At the r²SCAN level, Zn12ZrTi23O60 (Cm) shows a D_calc of 3.81 g/cm3, an energy above the convex hull of competing phases of 125 meV/atom and an atomisation energy per atom of 5.95 eV per atom.
According to r²SCAN, CoBe₁₆Sn₇Ge₈As₃₂ (P4̄, no. 81) has a D_calc of 5.02 g/cm3, an energy above the convex hull of competing phases of 37 meV/atom, an atomisation energy per atom of 3.51 eV per atom and a N(E_F) of 0.05 per eV per atom.
At the r²SCAN level, ScNi2Si2 (I4/mmm) shows a D_calc of 5.29 g/cm3, an energy above the convex hull of competing phases of -36 meV/atom, an atomisation energy per atom of 5.34 eV per atom and a N(E_F) of 0.68 per eV per atom.
According to r²SCAN, Y₆SeO₁₂ (R3̄, no. 148) has a D_calc of 5.33 g/cm3 and an atomisation energy per atom of 6.47 eV per atom.